At the HISS level, Ru on Hf's site in monoclinic HfO2 (P21/c) (net spin 0 μB at charge -2 and 1 μB at charge -3) (remark: a lower electronic state was found; one charge is never the lowest (negative U); such values missed their lab check) shows a vertical photoionization energy (electron release from charge -3) of 3.16 eV.